Computed values

Calculations on the (010) facet of orthorhombic barium dihydride (10.3 Å thick layer) with r2SCAN yield an EA of 0.7 eV. With r2SCAN+D3(BJ), we obtain for a sheet of Bi4Sb2Te9 (space group C2/m) (1 layer) an EA of 4.3 eV.